{"formula": "InS2Sc", "sg": "P-3m1, No. 164", "xc": "PET-MAD-S 1.6 (machine-learned potential)", "elastic constant C44 [GPa]": 10.06, "Poisson's ratio (Hill average)": 0.311, "longitudinal speed of sound in a polycrystal [km/s]": 4.270, "transverse speed of sound in a polycrystal [km/s]": 2.237, "elastic Debye temperature [K]": 261.1}
{"formula": "AgBiF6Rb2", "sg": "Fm-3m, No. 225", "xc": "SCAN+rVV10", "volume [Å³/atom]": 19.3}
{"formula": "RuTa6W5", "sg": "Immm, No. 71", "xc": "HSE", "volume [Å³/atom]": 16.6}
{"formula": "Co4Fe3Pt3", "sg": "P3m1, No. 156", "xc": "HSE", "remark": "doubtful: it includes the strain energy of another functional's geometry", "energy of formation [eV/atom]": -0.18}
{"formula": "Y3Sc3B2N8", "sg": "R3m", "xc": "GGA-PBEsol", "volume [Å³/atom]": 10.8}
{"formula": "tin selenide (SnSe)", "sg": "I4/mmm, No. 139", "case": "keeping the PbSe lattice", "xc": "rev-vdW-DF2", "onset of strong absorption (10 per μm) [eV]": 0.976, "reflectance at 589 nm [%]": 57.76, "refractive index at 589 nm": 4.613, "extinction coefficient at 589 nm": 3.489, "refractive index at 193 nm": 1.333, "extinction coefficient at 193 nm": 1.310, "measured": "unstrained SnSe (Pnma): refractive index 3.595 (extrapolated to infinite wavelength)"}
{"formula": "C20H10Br8O4", "sg": "P-1, No. 2", "xc": "r2SCAN+D3(BJ)", "hole mass (harmonic mean over directions) [m_e]": 2.135}
{"formula": "Al3Ga4NSb6", "sg": "R3m, No. 160", "xc": "MACE-MPA-0 (machine-learned potential)", "lowest optical phonon at the zone centre (negative if imaginary) [cm⁻¹]": -123.3}